Simulation summary

Compound  System  Theory  Surface energy [J/m²]
ε-FeSi-type nickel monosilicide (201) surface  no spin  r²SCAN  0.94